Calculated properties

r²SCAN run on La2Pd2In [P4/mbm] finished: enthalpy of formation = -0.90 eV/atom
r²SCAN run on Cu6ZnAl [Fm-3m] finished: magnetic moment = 0.00 Bohr magnetons per atom
r2SCAN+rVV10 run on PbVO3Br [Pca21], (010) surface finished: semilocal ionization energy = 7.15 eV, E_vac − E_CBM (semilocal DFT) = 5.61 eV
PBEsol run on LaAu [Cmcm] finished: enthalpy of formation = -0.79 eV/atom